DFT results

According to r2SCAN, Ta2MoC2 (space group Fddd) has a density of 12.84 g cm⁻³, an energy above the lowest-energy combination of other phases of 90 meV atom⁻¹, a cohesive energy E_c of 7.83 eV/atom and a DOS(E_F) of 0.40 per eV per atom.
According to r2SCAN, tetragonal BaMnSbSe4 (space group P4/nbm, tetragonal) has a density of 4.75 g cm⁻³, an energy above the lowest-energy combination of other phases of 88 meV atom⁻¹ and a cohesive energy E_c of 3.57 eV/atom.
At the r²SCAN+rVV10 level, monoclinic Cr2Se2S (space group C2/c, monoclinic) shows a density of 5.21 g cm⁻³, an energy above the lowest-energy combination of other phases of 12 meV atom⁻¹ and a cohesive energy E_c of 4.09 eV/atom.
According to r2SCAN, hexagonal Sr2RuNbO6 (space group P6_3/mmc, hexagonal) has a density of 6.02 g cm⁻³, an energy above the lowest-energy combination of other phases of 21 meV atom⁻¹, a cohesive energy E_c of 6.01 eV/atom and a DOS(E_F) of 0.05 per eV per atom.
According to r²SCAN+rVV10, rhombohedral Y2ZnAs2Se (space group R-3m, rhombohedral) has a density of 5.37 g cm⁻³, an energy above the lowest-energy combination of other phases of 97 meV atom⁻¹ and a cohesive energy E_c of 4.60 eV/atom.
At the r2SCAN level, tetragonal Ga4Ge3 (space group P-4m2, tetragonal) shows a density of 5.83 g cm⁻³, an energy above the lowest-energy combination of other phases of 82 meV atom⁻¹, a cohesive energy E_c of 3.20 eV/atom and a DOS(E_F) of 0.22 per eV per atom.
According to r²SCAN+U, monoclinic CaLaCoRuO6 (space group P2_1, monoclinic) has a density of 6.03 g cm⁻³ and an energy above the lowest-energy combination of other phases of -30 meV atom⁻¹.
According to r2SCAN, trigonal AuMoN (space group P-31m, trigonal) has a density of 13.08 g cm⁻³, an energy above the lowest-energy combination of other phases of 107 meV atom⁻¹, a cohesive energy E_c of 4.87 eV/atom and a DOS(E_F) of 0.25 per eV per atom.
According to r2SCAN, AlSi2C2N (space group P63mc) has a density of 3.23 g cm⁻³, an energy above the lowest-energy combination of other phases of 35 meV atom⁻¹ and a cohesive energy E_c of 6.20 eV/atom.
At the r2SCAN level, cubic TaVMn2 (space group Fm-3m, cubic) shows a density of 10.98 g cm⁻³, a cohesive energy E_c of 4.86 eV/atom and a DOS(E_F) of 0.275 per eV per atom.
According to r²SCAN+U, monoclinic Cu2NiCl6 (space group C2/m, monoclinic) has a density of 3.40 g cm⁻³ and an energy above the lowest-energy combination of other phases of 18 meV atom⁻¹.
According to r2SCAN, monoclinic Ba4SnC3 (space group P2_1/m, monoclinic) has a density of 4.83 g cm⁻³, an energy above the lowest-energy combination of other phases of 38 meV atom⁻¹ and a cohesive energy E_c of 4.62 eV/atom.
At the r²SCAN+rVV10 level, triclinic YBiCoS5 (space group P1, triclinic) shows a density of 5.37 g cm⁻³, an energy above the lowest-energy combination of other phases of 53 meV atom⁻¹, a cohesive energy E_c of 4.44 eV/atom and a DOS(E_F) of 0.11 per eV per atom.
According to r2SCAN, LiPt2H7 (space group I4/mmm) has a density of 7.36 g cm⁻³, an energy above the lowest-energy combination of other phases of 39 meV atom⁻¹, a cohesive energy E_c of 3.08 eV/atom and a DOS(E_F) of 0.07 per eV per atom.
According to r²SCAN+rVV10, InSnSiN3 (space group Cc) has a density of 6.24 g cm⁻³, an energy above the lowest-energy combination of other phases of 214 meV atom⁻¹ and a cohesive energy E_c of 4.58 eV/atom.
According to r2SCAN, triclinic Ag2ZnSiS4 (space group P1, triclinic) has a density of 4.36 g cm⁻³, an energy above the lowest-energy combination of other phases of -15 meV atom⁻¹ and a cohesive energy E_c of 3.56 eV/atom. When Ag2ZnSiS4 (monoclinic, Pc) is measured, the density is 4.366 g/cm³ (calculated from X-ray cell).
According to LAK, hexagonal Be3ScN3 (space group P6_3/mmc, hexagonal) has a density of 3.29 g cm⁻³.
At the r2SCAN level, rutile platinum dioxide shows a density of 11.54 g cm⁻³, a cohesive energy E_c of 4.37 eV/atom and a DOS(E_F) of 0.274 per eV per atom. As measured, PtO2 (phase not stated) has a density of 10200 kg/m³, or 10.2 g/cm³ (298 K).
According to r2SCAN, CsMnSe2 (space group I-4m2) has a density of 4.69 g cm⁻³, an energy above the lowest-energy combination of other phases of 157 meV atom⁻¹, a cohesive energy E_c of 3.22 eV/atom and a DOS(E_F) of 0.52 per eV per atom.
At the r2SCAN level, monoclinic BaPt2O5 (space group C2/c, monoclinic) shows a density of 8.11 g cm⁻³, an energy above the lowest-energy combination of other phases of 32 meV atom⁻¹ and a cohesive energy E_c of 4.74 eV/atom.
According to r2SCAN, Co3C2 (space group P-3m1) has a density of 6.42 g cm⁻³, an energy above the lowest-energy combination of other phases of 40 meV atom⁻¹, a cohesive energy E_c of 5.84 eV/atom and a DOS(E_F) of 0.38 per eV per atom.
At the r²SCAN+U level, rhombohedral Ni2MnTiO6 (space group R3, rhombohedral) shows a density of 5.40 g cm⁻³ and an energy above the lowest-energy combination of other phases of 47 meV atom⁻¹.
At the r²SCAN+rVV10 level, Fe2AlSb (space group P21) shows a density of 7.36 g cm⁻³, an energy above the lowest-energy combination of other phases of 285 meV atom⁻¹, a cohesive energy E_c of 3.98 eV/atom and a DOS(E_F) of 0.33 per eV per atom.
At the r²SCAN+rVV10 level, monoclinic Au2SnMoS6 (space group P2_1/m, monoclinic) shows a density of 6.39 g cm⁻³, an energy above the lowest-energy combination of other phases of 304 meV atom⁻¹, a cohesive energy E_c of 3.74 eV/atom and a DOS(E_F) of 0.45 per eV per atom.
At the r²SCAN+rVV10 level, rhombohedral Lu2In3P5 (space group R3m, rhombohedral) shows a density of 5.92 g cm⁻³, an energy above the lowest-energy combination of other phases of 163 meV atom⁻¹, a cohesive energy E_c of 4.26 eV/atom and a DOS(E_F) of 0.05 per eV per atom.
At the r2SCAN level, orthorhombic CuIn3Si2 (space group Pca2_1, orthorhombic) shows a density of 5.88 g cm⁻³, an energy above the lowest-energy combination of other phases of 68 meV atom⁻¹, a cohesive energy E_c of 3.38 eV/atom and a DOS(E_F) of 0.27 per eV per atom.
At the r2SCAN level, monoclinic LiAg2VO4 (space group P2_1/c, monoclinic) shows a density of 5.19 g cm⁻³, an energy above the lowest-energy combination of other phases of 22 meV atom⁻¹ and a cohesive energy E_c of 4.59 eV/atom.
At the r²SCAN+U level, monoclinic KCr3O8 (space group P2_1/c, monoclinic) shows a density of 3.14 g cm⁻³ and an energy above the lowest-energy combination of other phases of 46 meV atom⁻¹.
According to r²SCAN+rVV10, Na4AlNH4 (space group P4/mmm) has a density of 1.59 g cm⁻³, an energy above the lowest-energy combination of other phases of 318 meV atom⁻¹ and a cohesive energy E_c of 2.50 eV/atom.
At the r2SCAN level, AlGe3MoN5 (space group P1) shows a density of 5.53 g cm⁻³, an energy above the lowest-energy combination of other phases of 18 meV atom⁻¹, a cohesive energy E_c of 5.00 eV/atom and a DOS(E_F) of 0.04 per eV per atom.
At the r2SCAN level, Ga2WN4 (space group Pna21) shows a density of 6.76 g cm⁻³, an energy above the lowest-energy combination of other phases of 223 meV atom⁻¹ and a cohesive energy E_c of 5.04 eV/atom.
According to r2SCAN, orthorhombic LaIrS3 (space group Pnma, orthorhombic) has a density of 7.21 g cm⁻³, an energy above the lowest-energy combination of other phases of 11 meV atom⁻¹ and a cohesive energy E_c of 5.48 eV/atom.